Computed values

According to r2SCAN meta-GGA, an O atom (bonded to 3 In; 3.49 Å from the defect) at interstitial H (charge -1; as a hydroxyl; nearest metals Ga at 2.3 Å, Ga at 2.8 Å, In at 3.3 Å, In at 3.3 Å and In at 3.6 Å) in a-InGaZnO4 (cooling rate 270 K/ps) (remark: such values missed their lab check; a learned potential made the glass; metals trap two of the electrons, and in HSE06 such forms are almost never as stable as charge +1) has a C_Q(¹⁷O) of 4.99 MHz and a η (EFG) of 0.85.